{"formula": "La2Pd6In (10-11) surface", "sg": "P-3m1", "case": "11.6 Å thick film", "xc": "HSE06", "remark": "doubtful: it includes the strain energy of another functional's geometry", "E_surf [J m-2]": 1.08}
{"formula": "Nb3Rh (1 1 0) surface", "sg": "Fm-3m", "case": "6.8 Å thick film", "xc": "r2SCAN", "E_surf [J m-2]": 2.44}
{"formula": "Ga3PSb2 (11-20) surface", "sg": "P3m1", "case": "6.3 Å thick film", "xc": "PBEsol", "E_surf [J m-2]": 0.58}
{"formula": "KNaLaNbO5 (1 0 0) surface", "sg": "P4/nmm", "case": "8.6 Å thick film", "xc": "r2SCAN", "E_surf [J m-2]": 0.90}
{"formula": "Pb5STe4 (0 1 0) surface", "sg": "C2/m", "case": "9.0 Å thick film", "xc": "rev-vdW-DF2", "remark": "doubtful: it includes the strain energy of another functional's geometry", "E_surf [J m-2]": 0.40}
{"formula": "Ca3Pd2Sn3 (0 1 0) surface", "sg": "C2/m", "case": "4.6 Å thick film", "xc": "r2SCAN", "E_surf [J m-2]": 1.02}
{"formula": "SrYAuSe3 (0 1 0) surface", "sg": "P2_1/m", "case": "10.2 Å thick film", "xc": "PET-OMat-S (machine-learned potential)", "E_surf [J m-2]": 0.52}
{"formula": "Pd2AuCu3", "sg": "P4/mmm", "case": "(110) surface, 4.3 Å film", "xc": "PBEsol", "E_surf [J m-2]": 1.59}
{"formula": "perovskite LuGaO3 (1 0 0) surface", "case": "11.0 Å thick film", "xc": "r2SCAN+D4", "E_surf [J m-2]": 1.71}
{"formula": "Ca8PtIn2", "sg": "C2/m", "case": "(001) surface, 13.5 Å film", "xc": "AM05", "remark": "doubtful: it includes the strain energy of another functional's geometry", "E_surf [J m-2]": 0.88}
{"formula": "Ta4NbW (1 1 0) surface", "sg": "P4/mmm", "case": "4.6 Å thick film", "xc": "LDA", "remark": "doubtful: it includes the strain energy of another functional's geometry", "E_surf [J m-2]": 2.76}
{"formula": "VNiGe (0 0 1) surface", "sg": "Pnma", "case": "3.5 Å thick film", "xc": "PBEsol", "E_surf [J m-2]": 2.05}
{"formula": "ScZrRuCo (1 1 0) surface", "sg": "F-43m", "case": "4.5 Å thick film", "xc": "PBEsol", "E_surf [J m-2]": 1.93}
{"formula": "TiNb2Mo3 (1 0 1) surface", "sg": "P4/mmm", "case": "12.0 Å thick film", "xc": "r2SCAN+SOC", "remark": "doubtful: it includes the strain energy of another functional's geometry", "E_surf [J m-2]": 2.85}
{"formula": "BaAg2", "sg": "P6/mmm", "case": "(11-20) surface, 9.6 Å film", "xc": "r2SCAN+SOC", "remark": "doubtful: it includes the strain energy of another functional's geometry", "E_surf [J m-2]": 0.68}
{"formula": "ScPtPdIn (1 1 0) surface", "sg": "F-43m", "case": "4.6 Å thick film", "xc": "r2SCAN", "E_surf [J m-2]": 1.20}
{"formula": "Sc5Ir4In", "sg": "P4/mmm", "case": "(110) surface, 6.6 Å film", "xc": "vdW-DF2", "remark": "doubtful: it includes the strain energy of another functional's geometry", "E_surf [J m-2]": 1.26}
{"formula": "CoNiCu", "sg": "P4mm", "case": "(110) surface, 5.2 Å film", "xc": "HISS", "remark": "doubtful: it includes the strain energy of another functional's geometry", "E_surf [J m-2]": 1.12}
{"formula": "HfCu4Zn4 (1 0 0) surface", "sg": "I4/mmm", "case": "8.4 Å thick film", "xc": "PET-OMat-S (machine-learned potential)", "E_surf [J m-2]": 1.34}
{"formula": "CdHg3Te4 (11-20) surface", "sg": "R3m", "case": "6.9 Å thick film", "xc": "r2SCAN+D3(BJ)-ATM", "remark": "doubtful: it includes the strain energy of another functional's geometry", "E_surf [J m-2]": 0.28}
{"formula": "Ti2VSi2Ge", "sg": "Cmmm", "case": "(010) surface, 8.6 Å film", "xc": "HSE06", "remark": "doubtful: it includes the strain energy of another functional's geometry", "E_surf [J m-2]": 1.17}
{"formula": "La3Zn2", "sg": "I4/mmm", "case": "(101) surface, 7.3 Å film", "xc": "r2SCAN+rVV10", "E_surf [J m-2]": 1.13}
{"formula": "ZnHfN2 (11-20) surface", "sg": "R-3m", "case": "8.3 Å thick film", "xc": "PET-OMAD-S (machine-learned potential)", "E_surf [J m-2]": 1.39}
{"formula": "BaAu2Sn (11-20) surface", "sg": "R-3m", "case": "11.9 Å thick film", "xc": "r2SCAN+SOC", "remark": "doubtful: it includes the strain energy of another functional's geometry", "E_surf [J m-2]": 0.61}